Simulation summary

formula & symmetry & system & functional & result \\
\hline
Zn$_2$GaPN$_4$ & I-4 & +3% biaxial strain in the (001) plane & PET-MAD-S 1.6 (machine-learned potential) & mean atomic volume 11 Å3/atom \\
TiGe2 & I4/mmm & - & SOGGA11 & lowest optical phonon frequency at Γ (imaginary shown as negative) 115.8 cm⁻¹ \\